Computed values

Crystal; Space group; Method; Formation energy [eV/atom]
Sc6AuZn5; Cmmm; r2SCAN; -0.49
Li2RaSe2; I4/mmm, no. 139; r2SCAN; -1.75
Mg3TiPd12; P4/mmm, no. 123; r2SCAN; -0.52
RbYFeBr6; C2, no. 5; r2SCAN+U+rVV10; -1.66